DFT results

formula; space group; method; remark; result
La3CoIn3Ge2; No. 189; DFT (r2SCAN); metallic, and in good metals electrons carry most of the heat; "bulk over shear modulus 1.54; longitudinal sound speed 4.20 km/s; transverse sound speed 2.48 km/s; mean sound speed 2.74 km/s; Debye temperature 281 K; minimum lattice thermal conductivity 0.60 W/(m K)"
ScPd5Te; No. 123; DFT (r2SCAN); -; "unscreened plasma energy of free electrons 2.56 eV; least unscreened plasma energy over polarisations 2.32 eV; plasmonic quality −ε1/ε2 at 633 nm 0.13; sunlight absorbed by an opaque piece 41 %; daylight through a 10 nm film 20 %; width of hyperbolic range 0.00 eV"
C12H12N6O8; P21/c; r2SCAN+rVV10; -; "energy above hull 236 meV/atom; cohesive energy 4.95 eV/atom; density 1.75 g/cm³"
Cd2SnSiAs4; No. 82; r2SCAN+SOC; -; r2SCAN gap with the coupling 0.53 eV